DFT results

## B19 MoIr (Pmma), -3% uniaxial strain along [001], other dimensions held
PBEsol results
calculated band gap: 0.00 eV
measured: unstrained MoIr (Pmma): band gap = 0 eV (a metal, no gap)

## Pd2Ni (I4/mmm)
SevenNet-l3i5 (machine-learned potential) results
remark: doubtful: it relaxed to a cell whose proportions differ from the given one's by over 8%
VRH shear modulus G: 62.78 GPa
polycrystalline Young's modulus (Hill): 169.4 GPa
C11: 233.9 GPa
C12: 134.8 GPa
C13: 181.3 GPa
C33: 247.5 GPa